{"formula": "rhombohedral CrMn2SbO6", "sg": "R3", "xc": "r²SCAN+U", "density [g/cm³]": 5.55, "energy above competing phases [meV/atom]": -2}
{"formula": "AgZnSiO2(BO3)", "sg": "P65", "xc": "HSE06", "calculated band gap [eV]": 3.53}
{"formula": "monoclinic ZnCu3LiSi2S7(010) slab", "sg": "Cc", "case": "slab: large", "xc": "the study of adsorption in HSE06 (starting from r²SCAN's structures)", "remark": "at this coverage", "adsorption energy of H by HSE06 [eV]": -0.18}
{"formula": "trigonal TiAl2Se4", "sg": "P-3m1", "xc": "r²SCAN+rVV10", "barrier to sliding [meV/Å²]": 1.38, "barrier to sliding, at the harder gap if there are two [meV/Å²]": 1.38}
{"formula": "monoclinic Ta4Ba5O15", "sg": "C2/m", "xc": "HSE06", "formation energy [eV/atom]": -3.08}
{"formula": "rhombohedral Zr8NiAs4Te8", "sg": "R-3m", "case": "compare: mixture", "xc": "RPBE", "volume in RPBE [Å³ per atom]": 25.55, "formation energy in RPBE [eV per atom]": -0.906, "largest moment on an atom in RPBE [μB]": 0.47}
{"formula": "rhombohedral LiNaSiB3", "sg": "R-3m", "xc": "r2SCAN", "volume [Å³/atom]": 13.9}
{"formula": "NdBeB2ON3", "sg": "P31c", "case": "(0001) surface", "xc": "r2SCAN", "remark": "may be polar", "surface energy [J/m2]": 1.23}
{"formula": "monoclinic Rb2CO3", "sg": "P21/c", "xc": "r²SCAN+rVV10", "hole self-trapping energy [eV]": 0.83, "depth of the self-trapped hole's level [eV]": 1.75}
{"formula": "triclinic Nb12Sn7O44", "sg": "P-1", "xc": "r2SCAN", "density [g/cm³]": 5.71, "energy above competing phases [meV/atom]": 25, "cohesive energy [eV/atom]": 6.10}
{"formula": "GaCsS2-mC16", "xc": "DD-r²SCANH with spin-orbit coupling", "calculated band gap [eV]": 5.48}
{"formula": "monoclinic W2YTlO8", "sg": "C2/c", "case": "F_O", "xc": "the study of a defect in HSE06 (with r²SCAN+rVV10's lattice and size correction)", "dopant donor level below the conduction-band bottom, by HSE06 [eV]": 1.19, "defect's acceptor level by HSE06, above the valence-band top [eV]": 3.71, "defect's deepest level by HSE06, from the nearer band edge [eV]": 1.19}
{"formula": "Au2In2SeF6", "sg": "Fd-3m", "xc": "r2SCAN", "binding energy of the lowest exciton with the ions' screening [eV]": 0.1108, "radius of the lowest exciton with the ions' screening [Å]": 7.8, "share by which the ions weaken the binding of the lowest exciton, be it direct or indirect [%]": 59, "phonon energy under which nine tenths of the ions' screening lies [meV]": 64}
{"formula": "trigonal Sn3Au3Li4Na2", "sg": "P3m1", "xc": "r²SCAN+rVV10", "net magnetic moment [μB/atom]": 0.00}
{"formula": "cubic RuTa3", "sg": "Fm-3m", "xc": "r²SCAN, with faces that a learned potential relaxed and DFT didn't", "formation energy of a 5 nm particle, from slabs that a learned potential relaxed and DFT didn't [eV per atom]": 0.176}
{"formula": "tetragonal HfGeO4", "sg": "I41/amd", "case": "P_Ge", "xc": "the study of a defect in HSE06 (on r²SCAN's structures)", "P's donor level below the conduction-band bottom, by HSE06 [eV]": 0.80, "defect's acceptor level by HSE06, above the valence-band top [eV]": 5.45, "defect's deepest level by HSE06, from the nearer band edge [eV]": 0.80}
{"formula": "trigonal HgSb2(01-11) slab", "sg": "P-3m1", "xc": "r²SCAN+rVV10", "remark": "perhaps lowered by a distortion", "surface energy [J/m2]": 0.43}
{"formula": "trigonal Au2Hf5B8", "sg": "P-3m1", "xc": "PBEsol", "density [g/cm³]": 13.16, "energy above competing phases [meV/atom]": 64, "states at Fermi level [per eV per atom]": 0.27}
{"formula": "rhombohedral Ba2SbF", "sg": "R-3m", "xc": "r²SCAN+rVV10", "volume [Å³/atom]": 32.0}
{"formula": "Zr2WOs3", "sg": "R-3m", "case": "(20-25) surface", "xc": "r2SCAN", "work function [eV]": 3.76}
{"formula": "orthorhombic NbO(PO4)", "sg": "Pnma", "case": "(001) surface", "xc": "r2SCAN", "surface energy [J/m2]": 0.65}
{"formula": "NiRhBi4", "sg": "P21/c", "case": "(001) surface", "xc": "RPA, on RPBE's structures", "adsorption energy of OH in the RPA [eV]": 0.64, "adsorption energy of O in the RPA [eV]": 1.16, "adsorption energy of O less that of OH in the RPA [eV]": 0.52}
{"formula": "trigonal Ga2CuLiO4", "sg": "P-3m1", "xc": "r2SCAN", "density [g/cm³]": 5.79, "energy above competing phases [meV/atom]": 26, "cohesive energy [eV/atom]": 4.66}
{"formula": "hexagonal ThBaAs2", "sg": "P63/mmc", "xc": "r2SCAN", "volume [Å³/atom]": 31.9}